compound; space group; system; functional; remark; result
amorphous Si2N2O surface with 1.7 NH2/nm², 3.4 OH/nm² and 3.4 NH/nm²; -; "etch step (*NH)(*O)SiF2 + HCl(g) → (*NH)SiClF2 + *OH (HCl breaking the Si-O back bond; once the site has reacted with 1 HF), reactive Si, pre-reaction bond lengths F 1.58, F 1.60, O 1.62, N 1.68 Å, 1.62 Å bond broken, 1.18 nm² supercell"; rev-vdW-DF2//r2SCAN+rVV10; "not checked against measurements; one patch of a glass that a learned potential made; one site of one small amorphous model; the surface is metastable, as it has a lower form"; reaction energy (from the separated reactants to the product, at the best site found) -0.28 eV
HfN; Fm-3m; Al on Hf's site at the coherent twin boundary through the cations on (111); RPBE on r2SCAN geometries; not checked against measurements; "segregation energy (on the site nearest the fault plane, negative if bound) 1.371 eV; segregation energy (on the lowest site near the fault, negative if bound) -0.111 eV"
surface reaction Si3H8(a) → SiH3SiH2(a) + SiH3(a) on Si-terminated TaSi2(10-12) with F preadsorbed at 15.7 atoms nm⁻²; -; periodic surface cell of 1.53 square nanometres; r2SCAN+rVV10//rev-vdW-DF2; "the same calculation in rev-vdW-DF2 missed its lab check on clean surfaces' barriers; the surface itself rearranges; the layer rearranges into a lower form than its reference; an adsorbed state may be short-lived; it may split as it lands; the layer has a lower arrangement that the search missed; counts from the reactant's rearranged layer; the search may have missed a lower arrangement of the layer; may include a further rebuilding of the surface; no saddle, and the path may rise further"; energy of the proposed path's top above the adsorbed reactant 2.90 eV
cubic zinc sulfide; -; carbon substitutional on sulfur (C_S), best-case growth conditions for incorporation, μ_C = 0 eV and μ_S = -1.97 eV with the elemental standard states as zero; r2SCAN with HSE06 band edges; "an unsure finite-size correction; not checked against measurements"; formation energy with Fermi level at valence band top (charge +4) 3.12 eV
Mg-doped InSb (F-43m, 9.0×10²⁰ cm⁻³, 6.25% of In sites substituted); -; periodic doping with neutral atoms, cell held at the pristine r2SCAN+rVV10 size and shape; r²SCAN; not checked against measurements; change from spin-orbit coupling in the Fermi level's depth in the band (undoped host with as many holes in rigid bands) 0.196 eV
the aqueous cleavage of the Zn-Se bond of Zn(OH)(H2O)2-SeH (a cluster model of ZnSe) by water; -; 3 further explicit waters, in pure water, hydrolysis; LC-ωPBE-D3(BJ)/SMD//B3LYP-D4; "this method missed its lab check; the metal has fewer neighbors than in many solids, so may react far more easily than its film; the metal may hold too few waters; ωB97M-V's barriers on metals are below measured ones"; "Gibbs energy barrier at 25 °C (largest rise from the reactants or any minimum reached first) 53.4 kJ/mol; log10 of the Eyring rate per bond in s⁻¹ (25 °C, in pure water) 3.4"
gas-phase conversion of Zr(NH2)Cl3 to Zr(NH2)2Cl2 via protonolysis by NH3 with release of HCl; -; -; ωB97M-V//ωB97X-D3(BJ); "this method missed its lab check on activation energies; the saddle lies below the separated products; a lower saddle may exist"; activation enthalpy at 298 K (from separated reactants, singlet path) 75.7 kJ/mol
α-quartz silica; #154; phosphorus substitutional on silicon adjacent to a magnesium substitutional on silicon (P_Si–Mg_Si), total magnetization (μB): 1 for q = -2, 0 for q = -3; r²SCAN; "one charge is never the lowest (negative U); the pair isn't bound at some charges; an unsure charge correction; such values missed their lab check"; "relaxation energy (charge -2, from the geometry of charge -3) 2.69 eV; relaxation energy (charge -3, from the geometry of charge -2) 2.57 eV"
amorphous InZnO_x (In/Zn = 1/2); -; "Zn atom (bonded to 4 O; to 5 O without the defect; 3.90 Å from the defect) at interstitial H (charge -1; as H on metal; nearest metals Zn at 1.6 Å, Zn at 1.8 Å, Zn at 2.5 Å, In at 2.9 Å and Zn at 3.3 Å)"; r²SCAN; "such values missed their lab check; a learned potential made the glass; usually not the lowest form at this charge"; "quadrupole coupling C_Q of ⁶⁷Zn 18.2 MHz; field-gradient asymmetry η 0.61"
amorphous InGaO_x (In/Ga = 1/5); -; "O atom (neighbours Ga at 1.87 Å (which has 4 O), Ga at 1.88 Å (4 O), Ga at 1.97 Å (4 O); 1.99 Å from the defect) at an O vacancy (charge +2; the missing O was bonded to 1 In and 2 Ga; nearest metals Ga at 2.1 Å, Ga at 2.3 Å, In at 2.4 Å, Ga at 3.1 Å and Ga at 3.2 Å)"; LAK on r2SCAN geometries; "such values missed their lab check; a learned potential made the glass; includes a lasting rearrangement of the glass"; "quadrupole coupling C_Q of ¹⁷O 3.91 MHz; field-gradient asymmetry η 0.44"
gaseous TiI3; -; name: titanium triiodide; binary-encounter-Bethe (BEB) theory on G0W0 levels//ωB97X-D3(BJ); not checked against measurements; "peak total electron-impact ionization cross section 20.0 Å²; electron energy at the peak of the ionization cross section 56 eV"
amorphous GaZnO_x (Ga/Zn = 5/1); -; "O atom (bonded to 4 Ga; 2.93 Å from the defect) at an O vacancy holding two H (charge +2; as one H on metal and a hydroxyl; the missing O was bonded to 3 Ga; nearest metals Ga at 1.9 Å, Ga at 2.0 Å, Ga at 2.1 Å, Zn at 3.0 Å and Ga at 3.1 Å)"; r²SCAN; "such values missed their lab check; a learned potential made the glass"; "quadrupole coupling C_Q of ¹⁷O 3.10 MHz; field-gradient asymmetry η 0.73"
AlN(10-10), with one OH on each top Al and one H on each top N; -; band of the O-H stretch of hydrogen-bonded OH bonded to Al and Hf (one mode per cell) at the reacting site after the step O-H* + HfCl4 → O-HfCl3* + HCl, 0.9 nm² cell; r2SCAN+rVV10; "not checked against measurements; the product may have lower forms"; infrared intensity (per cell, field normal to the surface) 0.1 km/mol
O-site N near the a-SiO2/a-InGaZnO4 interface; -; 0.3 Å deep in the a-SiO2 layer measured from interface 1, bonded to 1 In, 1 Si and 1 Zn; HISS; "one site in one model; includes a wider rearrangement of the stack; not converged with the cell's size; an unsure charge correction; its depth differs with its charge; the same calculation in HSE06 missed its lab check"; transition level above valence band of amorphous InGaZnO4 (+5/+1) 2.21 eV
Bi-for-Ti substitution in amorphous TiSi; -; averaged over sites; RPBE on r2SCAN geometries; "not checked against measurements; a learned potential made the glass"; substitution energy (against bulk Bi and bulk Ti) 2.80 eV
rearranged form of fluorinated α-Al2O3(1-102), with terminal F and bridging F, after adsorbing 4.9 HF per nm²; -; removal of one surface atom as H2O(g), 1.22 nm² cell; r2SCAN+rVV10; "not checked against measurements; a rebuilt layer, which a real surface needn't reach; an upper bound"; removal energy (at the easiest site found, with any ligands taken from the surface) 2.11 eV